Calculations on a Ga vacancy in Ga2SiSe in I-42d with HSE06 yield a transition level above valence band (+1/-1) of 0.47 eV, a transition level below conduction band (+1/-1) of 1.29 eV, a transition level above valence band (-1/-2) of 1.59 eV, a transition level below conduction band (-1/-2) of 0.16 eV, a transition level above valence band (-2/-3) of 1.72 eV and a transition level below conduction band (-2/-3) of 0.04 eV.

Calculations on hcp Re(10-11) surface in P63/mmc (top layer Re, then Re) with r2SCAN yield a surface energy of 3.58 J/m².

Calculations on Gd2SiCl2 in P-3m1 with r2SCAN+rVV10 yield an energy above hull of 10 meV/atom, a cohesive energy of 5.01 eV/atom and a density of 5.15 g/cm³.

With r2SCAN, we obtain for SrAu4Cd2(1 1 0) surface in I4/mmm (top layer half a plane of Au, then 2 Cd and, on the other side, top layer half a plane of Au, then SrAu2) a mean surface energy of 0.88 J/m² and a mean tensile surface stress averaged over directions of 0.9 N/m.

With HSE06, we obtain for the complex formed by Al substituting for Ge and Sb substituting for Ge in rutile GeO2 a net spin moment (charge 0) of 0 μB.

Calculations on LaMnTeO6(0 0 1) surface in C2/c (top layer half a plane of La, then O, from the bulk band edges) with r2SCAN+U yield an electron affinity of 1.92 eV.

In experiments on Si (diamond, Fd-3m), the defect level above the valence band is 0.16 eV (for In, acceptor). With r2SCAN with HSE06 band edges, we obtain for substitutional In in lonsdaleite Si a transition level above valence band (0/-1) of 0.04 eV and a transition level below conduction band (0/-1) of 0.93 eV.

With r2SCAN+rVV10, we obtain for ordered Hg0.25Zn0.75Te(1 0 0) surface in Pmn21 (top layer HgZnTe2, then Te, from the bulk band edges) an electron affinity of 3.98 eV.